- Ag4SnSb (P4mm, #99): r2SCAN meta-GGA width of the hyperbolic region 0.00 eV, mean imaginary dielectric constant ε₂ due to interband transitions at wavelengths of 800 to 2500 nm 39
- Sr2AgAl7 (P4mm, #99): r2SCAN meta-GGA width of the hyperbolic region 0.01 eV, mean imaginary dielectric constant ε₂ due to interband transitions at wavelengths of 800 to 2500 nm 30